DFT results

rMS-RPBEl run on LaGaSe2 (No. 4) finished: average volume per atom = 25.3 A^3/atom